First-principles data

At the r2SCAN molecular dynamics level, the recoil ejection of Zn(OH2) from the surface of non-crystalline InGaZnO4 with OH, rearranged, then with added HF at an areal density of 5.2 nm⁻² (kick along the outward normal to the group Zn(OH2) as a whole, which has 2 Zn-O and 2 Zn-F bonds to the surface and whose Zn lies 2.09 Å below the highest atom, 1.16 nm² cell at 0 K, one trajectory after a recoil of 14.45 eV) (remark: may be off, as the trajectory didn't conserve energy well; a learned potential made the glass) shows a ZnF(OH2) desorption angle, measured from the normal as it comes clear of 28 deg, a lateral center-of-mass kinetic energy of ZnF(OH2) upon detachment from the surface of 0.16 eV, a KE_rot + KE_vib of ZnF(OH2) as it clears the surface of 1.77 eV, an E_kin of the slab at the instant the ejected ZnF(OH2) clears the surface of 1.90 eV and a maximum atomic displacement in the slab as the ZnF(OH2) clears the surface of 2.09 Å.